Computed values

## In2GaAlO6 in P-6m2, at 20 GPa
DFT-r2SCAN results
unit cell dimension a: 3.205 Å
c-axis lattice parameter: 11.64 Å
ρ_calc: 6.773 g/cc
mean nearest-neighbour distance: 1.907 Å
shortest bond length from O to its first coordination sphere: 1.813 Å
longest O–X distance (X = first-shell neighbor): 2.126 Å

## scandium vanadate in C2/m
PET-MAD-S 1.6 (machine-learned potential) results
wavenumber of the lowest-lying optical phonon at the Brillouin zone centre (negative if imaginary): -179.4 1/cm

## dinickel germanide in P6₃/mmc, (112̄0) plane strained biaxially by -0.5%
PET-OMat-S (machine-learned potential) results
atomic volume: 11.8 Å3/atom

## CaBiAlO₄ in C2/m
DFT-HSE06 results
calculated band gap: 4.91 eV

## NbRh₅ in Cmmm, +2.4% (001) biaxial strain, out-of-plane dimension fixed
DFT-PBEsol results
density of states within about 0.2 eV of the Fermi energy: 0.893 states/eV per atom
ΔE vs. the undeformed cell: 30.27 meV per atom
mean in-plane stress σ_∥ (positive = tensile): 13.42 GPa

## Rh₂CuSn in P4/mmm
DFT-r2SCAN results
density of states within about 0.2 eV of the Fermi energy: 0.589 states/eV per atom
Fermi velocity averaged over the Fermi surface: 2.917 10⁵ m/s
intraband plasma frequency ω_p (isotropic average): 3.695 eV
unscreened plasma energy in the basal plane: 3.537 eV
unscreened plasma frequency along c: 3.992 eV
orientationally averaged ρλ figure of merit: 16.87 10⁻¹⁶ Ω m²

## Na₂SnCl₅F in Cm
DFT-HSE06 results
atomic volume: 24.3 Å3/atom

## MgCdZn₄O₆ in P3m1
DFT-PBEsol results
wavenumber of the lowest-lying optical phonon at the Brillouin zone centre (negative if imaginary): 36.16 1/cm
average lattice thermal conductivity at 300 K: 13.09 W/m-K
lattice thermal conductivity κ_⊥ (normal to c) at 300 K: 17.05 W/m-K
average κ_L at 300 K (isotopically pure): 13.96 W/m-K